Formula & Space group & System & Functional & Remark & Result \\
\hline
Au$_3$Ag$_4$Cu$_2$In$_3$ & P3m1, #156 & - & hybrid DFT (HSE06) & - & E$_f$ 0.0 eV atom⁻¹ \\
Sr$_3$Ca$_3$HfO$_8$ & C2/m, #12 & -2% uniaxial strain along [001] & hybrid DFT (HSE06) & - & computed electronic band gap 5.5 eV \\
WCo$_5$ & Cmmm, #65 & -1.2% biaxial strain in the (001) plane & EAM (force field) & doubtful: it relaxed to a cell whose proportions differ from the given one's by over 8% & strain energy 1.921 meV/atom; average in-plane stress (σ$_{xx}$ + σ$_{yy}$)/2 (tensile > 0) -2.296 GPa \\
BaPtHgGa$_2$ & I-4m2, #119 & - & vdW-DF2 & doubtful: it relaxed to a cell whose proportions differ from the given one's by over 8% & average volume per atom 27 Å³/atom \\